- cubic IrV [Pm-3m, #221]: LDA density of electronic states g(E) within roughly 0.2 eV on either side of the Fermi level 2.094 states/eV per atom, Fermi velocity averaged over the Fermi surface 2.741 10⁵ m/s, spin polarisation of the electronic states near the Fermi level 14.84 %, maximum local spin moment 0.748 μB
- tetragonal ordered PdIn0.5Ga0.5 [P4/mmm, #123]: N12 (remark: doubtful) density of electronic states g(E) within roughly 0.2 eV on either side of the Fermi level 0.421 states/eV per atom, Fermi velocity averaged over the Fermi surface 6.767 10⁵ m/s, intraband plasma energy for polarisation parallel to the c axis 6.678 eV
- SrLaAuGa [F-43m]: LDA density of electronic states g(E) within roughly 0.2 eV on either side of the Fermi level 0.686 states/eV per atom, Fermi velocity averaged over the Fermi surface 4.764 10⁵ m/s
- NaCl-type GaTe, (001) plane strained biaxially by +2.25%: LDA density of electronic states g(E) within roughly 0.2 eV on either side of the Fermi level 0.419 states/eV per atom, Fermi velocity averaged over the Fermi surface 10.79 10⁵ m/s, total energy per atom referenced to zero strain 8.117 meV atom⁻¹, average in-plane stress (tensile positive) 2.333 GPa